Within PET-OMat-S+D3(BJ) (machine-learned potential), Al2PAs (space group R3m) is found to have a V/N of 21.5 Å³/atom.

Within DFT-PBEsol, CuTa (space group R-3m) ((0001)-plane biaxial strain: +0.75%) is found to have a V/N of 15.2 Å³/atom.